[HISS] missing C atom near the SiO2/4H-SiC(1-100) interface, 2.0 Å inside the 4H-SiC as measured from interface 1, site with 4 bonds to Si (remark: one site in one model; the defect moves or rebonds away from this site; the same calculation in HSE06 missed its lab check): defect effective U parameter centered on charge state 0 = 0.77 eV
[r²SCAN on HSE06 geometries] ordered Hf0.5Zr0.5O2 [Pc], C_O–Sr_Hf, polar orthorhombic phase, Hf and Zr in alternate (001) planes, charge +1, spin 1/2, on the O site with 2 Hf and 2 Zr at a mean 2.19 Å, about C1 symmetry, nucleus: O with 1 C at 1.38 Å, 2 Hf at 2.14 to 2.56 Å and 1 Zr at 2.31 Å, 1.38 Å from the atom with the most spin (remark: this charge is never the stable one; in a test radical the isotropic part was over 25% off the all-electron value): isotropic hyperfine parameter a for ¹⁷O = -17.6 MHz, ¹⁷O anisotropic HFCC A_aniso (A∥ = A_iso + 2A_aniso) = -14.2 MHz
[r²SCAN on HSE06 geometries] wurtzite AlN [P63mc], Ag on Al's site, charge -1, spin 1/2, about C3v symmetry, nucleus: N with 4 Al at 1.91 Å, 5.19 Å from the atom with the most spin: quadrupolar coupling constant CQ for nitrogen-14 = 0.21 MHz, N↑ − N↓ in the atom's Voronoi cell = 0.030 electrons
[DFT (r2SCAN)] Zn2SnO4 (P4122) with substitutional W_Zn on 3.12% of Zn sites, 7.7×10²⁰ /cm³, periodic neutral doping, 6 O neighbour shell, cell fixed at the r2SCAN lattice of the undoped host, site symmetry 2 (remark: not checked against measurements): average linear lattice expansion if the cell were free to relax = 0.285 %, Δc/c upon cell relaxation = 0.296 %, in-plane lattice strain (⊥ c) on relaxing the cell = 0.280 %, relative change in lattice parameter per unit dopant concentration = 3.70 Å^3, theoretical band gap change due to dopant-induced lattice strain alone = -0.036 eV
[DFT-PBEsol] a CuInP2S6-type monolayer of AgSbP2S6, in a form that is antipolar, with alternate rows of cells reversed, on the polar form's lattice (remark: not checked against measurements): E − E_polar = -22.4 meV per 10-atom cell
[RPBE//rev-vdW-DF2] dissociation of adsorbed AlH(CH3)2 into adsorbed Al(CH3)2 and H on Al/Rh-terminated RhAl(110) with 5.9 preadsorbed Cl atoms per nm², lateral cell area: 1.01 nm² (remark: a bond is so stretched that an adsorbate may be little more than its pieces; the layer rearranges into a higher form than its reference, and a lower one may exist; it may split as it lands): forward barrier Ea,fwd, referenced to the adsorbed reactant = 0.06 eV
[r²SCAN on PBEsol geometries] cubic AlNi3 [Pm-3m], random substitution of nickel by aluminum, 8% Ni-site defects, equivalent to 5.8 in every 100 lattice sites, spins initialized ferromagnetically (remark: any ferromagnetism of this host is weak, and may not be real; this functional tends to overestimate metals' moments): mean absolute value of the on-site magnetic moments mi = 0.08 μB, highest absolute value of the atom-resolved magnetic moments mi = 0.36 μB
[DFT-PBEsol] orthorhombic TiSi2 [Fddd], random substitution of silicon by fluorine, 2.9 defects per 100 lattice sites, i.e. 4% of the Si sublattice: g(EF), electronic density of states per atom at the Fermi level = 0.38 states/(eV atom)
[r²SCAN+rVV10 with HSE06 band edges] h-BN, point defect Mn_i, under the most favourable growth conditions for the dopant, Δμ_Mn = -0.1 eV relative to the elemental phase (remark: a lower state may be missing; not checked against measurements): ΔEf(q = -2) with the Fermi energy at the VBM = 15.49 eV
[r²SCAN ΔSCF on r²SCAN+rVV10 geometries] H-terminated Si(100)-(2×1) (one H per dimer atom), C atom (in C7H9Mn; bonded to 2 H and 2 C) of the adsorbed product of the step Si-H* + Mn(EtCp)2 → Si-Mn(EtCp)* + EtCpH, adsorbed at an areal density of 0.85/nm² (remark: its lab check passed, but had no case like this; the product may have lower forms): C 1s core ionization energy (relative to the vacuum level of the surface with no adsorbate, calibrated using one experimental peak) = 290.03 eV
[hybrid DFT (HSE06)] N on O's site near the interface of SiO2 on the polar faces of GaN, 2.6 Å into the amorphous SiO2 from interface 2, the N face, (000-1), of GaN against SiO2, at a site bonded to 2 Si (remark: one site in one model; this method missed its lab check; includes rebonding): vertical transition level relative to the valence band maximum of GaN, q = 0 → -1 = 3.84 eV, reorganization energy in the final charge state, q = 0 → -1 = 1.70 eV, mass-weighted structural difference between the equilibrium geometries in charge states 0 and -1 = 10.0 amu^½ Å
[harmonic transition-state theory on rev-vdW-DF2] the reaction NH3* → NH2* + H* on Si-terminated TaSi2(10-12) precovered with 7.9 N per nm², 1.53 nm² cell (remark: this method missed its lab check on clean surfaces' barriers; the surface itself rearranges; the barrier may be too high, as the path starts above the reactants' lowest state; the layer rearranges into a higher form than its reference, and a lower one may exist; the search may have missed a lower arrangement of the layer; may include a further rebuilding of the surface): log₁₀ of the forward rate constant kf (s⁻¹) at 200 °C = 0.1, log₁₀ of the forward rate constant kf (s⁻¹) at 300 °C = 2.4, log₁₀ of the forward rate constant kf (s⁻¹) at 400 °C = 4.0, log10 kb (s⁻¹ per site, unit coverages) at 300 °C = -6.7
[rev-vdW-DF2] CH3N(CH3)CH2C(CH3)O adsorbed on Al/Cu-terminated θ-CuAl2(101): longest carbon-nitrogen bond length in the adsorbate = 1.50 angstrom
[optB86b-vdW on r²SCAN geometries] hexagonal AlV2C [P63/mmc], vacancy-mediated migration of rhodium, substituting for Al, as a complex with a vacant Al site (remark: not checked against measurements; activation energies built on it missed their lab check): migration energy in the (001) plane = 0.93 eV, maximum saddle-point energy of the dopant-moving jumps, with the lowest dopant–vacancy pair as zero = 0.93 eV
[DFT (r2SCAN)] cubic CaO [Fm-3m], under uniaxial tension along [100], all other stress components relaxed (remark: past the first instability in r2SCAN): ε_trans (⊥ load, ⊥ [010]) at ε_axial = +10% = -1.6 %, ε_trans (⊥ load, ⊥ [010]) at ε_axial = +12.5% = -2.0 %, ε_trans (⊥ load, ⊥ [010]) at ε_axial = +15% = -2.2 %, ε_trans (⊥ load, ⊥ [010]) at ε_axial = +17.5% = -2.5 %, ε_trans (⊥ load, ⊥ [010]) at ε_axial = +20% = -2.7 %, ε_trans (⊥ load, ⊥ [010]) at ε_axial = +22.5% = -2.9 %
[RPBE ΔSCF on r²SCAN+rVV10 geometries] Ir(111) surface with a 1/4 ML (2×2) oxygen overlayer in fcc hollow sites, C atom (bonded to O and 3 C) of intact adsorbed tBuOH, adsorbed at an areal density of 0.98/nm² (remark: not checked against measurements): core-level C 1s binding-energy shift (relative to C bonded to O and 3 C in gaseous tBuOH, after adding the adsorbate-free surface's work function) = -0.36 eV
[optB88-vdW//rev-vdW-DF2] CH2 on the (211) surface of rhodium precovered with 7.5 CH3 species per nm², lateral cell area: 1.07 nm² (remark: the same calculation in rev-vdW-DF2 missed its lab check on clean surfaces; an adsorbed state may be short-lived): formation energy (reference species: CH4(g), H2(g)) = 1.28 eV, shift in adsorption energy vs. the clean surface (positive if weaker) = 0.76 eV
[PBEsol on HSE06 geometries] 4H-SiC, point defect Ir_Si, 4H polytype, charge -1, spin 1, on the hexagonal site of Si, about Cs symmetry, nucleus: Si with 4 C at 1.85 to 1.90 Å, 3.11 Å from the atom with the most spin, mean of 2 alike (remark: the ground state is unsure): N↑ − N↓ in the atom's Voronoi cell = 0.044 electrons
[PBEsol on HSE06 geometries] wurtzite GaN [P63mc], Tc on Ga's site, charge +2, spin 1, about C3v symmetry, nucleus: Ga with 4 N at 1.92 to 2.02 Å, 3.24 Å from the atom with the most spin, mean of 6 alike (remark: the isotropic part lacks core polarization): isotropic hf interaction constant a of ⁶⁹Ga = 35.6 MHz, ⁶⁹Ga anisotropic hyperfine parameter b (A∥ = a + 2b) = 3.48 MHz
[PBEsol on HSE06 geometries] o-HfO2 [Pca21], C_O–Zr_Hf, charge +1, spin 1/2, on the O site with 4 Hf at a mean 2.18 Å, about C1 symmetry, nucleus: Hf with 6 O at 2.02 to 2.35 Å and 1 C at 2.52 Å, 2.52 Å from the atom with the most spin (remark: the electron may be partly the host's own): N↑ − N↓ in the atom's Voronoi cell = 0.039 electrons
[DFT (r2SCAN)] indium zinc oxide (amorphous, 2 In per 1 Zn), O atom (bonded to 3 In and 1 Zn; 3.92 Å from the defect) at an O vacancy holding two H (charge 0; as two H on metals; the missing O was bonded to 4 In; nearest metals In at 2.1 Å, In at 2.3 Å, In at 2.4 Å, In at 2.8 Å and Zn at 3.7 Å) (remark: such values missed their lab check; a learned potential made the glass; the sign means little, as η is near 1): C_Q (e²qQ/h) of ¹⁷O = -3.18 MHz, asymmetry parameter η of the electric field gradient tensor = 1
[binary-encounter-Bethe (BEB) theory on G0W0 levels//ωB97X-D3(BJ)] gaseous OEt, name: ethoxyl radical (remark: not checked against measurements; a structure keeps a stray imaginary mode): kiz (Maxwellian, Te = 2 eV) = 7.9e-17 m³/s, kiz (Maxwellian, Te = 3 eV) = 8.4e-16 m³/s, kiz (Maxwellian, Te = 5 eV) = 6.9e-15 m³/s, kiz (Maxwellian, Te = 10 eV) = 4.2e-14 m³/s
[ωB97X-D3(BJ)] entrance-channel complex of the gas-phase Ti(NH2)I3 + NH3 → Ti(NH2)2I2 + HI protolysis, singlet spin state: entropy with respect to the infinitely separated reactants (298 K, 1 bar) = -154.5 J/(mol K), total Hirshfeld charge of the reactant 1 fragment = -0.21 e
[rev-vdW-DF2] cyclo[C(CH2CH3)(SiI2)CHCHCHCH]* on Co/Si-terminated CoSi2(110) (remark: this method missed its lab check; some starts fell apart, so it may be short-lived): ΔE_form (ref. CH4(g), SiH4(g), HI(g), H2(g)) = 3.34 eV